First-principles data

| Compound | System | Theory | Remark | Result |
|---|---|---|---|---|
| oxygen interstitial close to the amorphous Al2O3/amorphous InGa3Zn2O8 interface | 6.9 Å from interface 2 in a-InGa3Zn2O8, bonded to 2 O for q = +2 and to 1 Ga + 2 In for q = -2 | HISS | one site in one model; a metastable level in HSE06; includes a wider rearrangement of the stack; the defect moves or rebonds away from this site; its depth differs with its charge; the same calculation in HSE06 missed its lab check | ε(+1/-2) − E_VBM, a-InGa3Zn2O8 2.15 eV |
| oxygen interstitial close to the amorphous HfO2/amorphous InGa3Zn2O8 interface | charge-dependent bonding (+2: 2 Hf + 1 O, -2: 3 Hf), 3.4 Å within a-HfO2 from interface 2 | TASK | one site in one model; a metastable level in HSE06; the glass itself may hold the carrier; the defect moves or rebonds away from this site; its depth differs with its charge; the same calculation in HSE06 missed its lab check | ε(0/-1) − E_VBM, a-InGa3Zn2O8 0.68 eV; ε(0/-2) − E_VBM, a-InGa3Zn2O8 0.48 eV; ε(-1/-2) − E_VBM, a-InGa3Zn2O8 0.27 eV |